Simulation summary

silver monoiodide (F-43m) was studied in r2SCAN+D4, where its minimum splitting between the top two valence bands near the VBM equals 0.00 eV, its hole effective mass in the lightest direction equals 0.83 mₑ, its effective hole mass mh* along the direction of largest mass equals 0.83 mₑ and its vertical energy spacing from the valence band edge to the next band below equals 0.00 eV.

LaIrSi3 (I4mm) was studied in DFT-r2SCAN, where its line resistivity at 8 nm linewidth and 300 K (square cross-section, r2SCAN) equals 44.8 μΩ cm.

Within a fit to the RPA's screening (on r2SCAN's bands), gallium monoarsenide is found to have a screening parameter of 1.20 Å⁻¹.

Within DFT-r2SCAN, Rh2NbSn (I4/mmm) is found to have a current spin polarisation (positive for majority spin) of 25 %.

Y3RuI3 (P2_1/m) was studied in r2SCAN+rVV10, from the Fermi surface, where its ⟨ωp⟩ equals 0.85 eV.

Ga4Al6Sn (Immm) (wavelength: 633, thickness: 10) was studied in r2SCAN, from the optical spectrum, where its plasma frequency of the conduction electrons equals 9.16 eV.

Within DFT-r2SCAN, PbInSe2 (R-3m) is found to have a net magnetization of 0.00 Bohr magnetons per atom.

Li2PoF6 (P-31m) was studied in DFT-r2SCAN, where its calculated density equals 5.28 g/cm^3 and its cohesive energy equals 3.91 eV/atom.

LaScCd2In2 (P3m1) was studied in DFT-PBEsol, where its calculated band gap equals 0.00 eV.

Within DFT-PBEsol, ZrNiSiH (P3m1) is found to have a ρ(300 K) of 34.0 μΩ cm.

Within an independent-particle absorption spectrum (r2SCAN, shifted to HSE06's gap), antimonyl iodide (P2_1) is found to have an absorption onset (α = 1 μm⁻¹) of 2.29 eV, an ε∞ (IPA) of 5.28, a polarization anisotropy of the absorption onset of 1.01 eV, a birefringence Δn at 350 nm of 0.268, a real refractive index (350 nm) of 2.32 and a calculated absorption onset offset E_onset − Eg of 0.01 eV.

KAlHF3 (Cm) was studied in r2SCAN+rVV10, where its ΔHf equals -2.81 eV/atom.

RbGe3NbO9 (P-6c2) was studied in r2SCAN+rVV10, where its net magnetization equals 0.00 Bohr magnetons per atom.

Within r2SCAN+rVV10, indium antimony telluride (I4/mmm) is found to have a ΔHf of -0.31 eV/atom.

Within r2SCAN, of the electrons alone, TlHgBr3 (P4/mmm) is found to have an optical anisotropy Δn of 0.182 and a refractive index of 2.345.

Within r2SCAN+rVV10, InGeI4F2 (P3) is found to have a net magnetization of 0.00 Bohr magnetons per atom.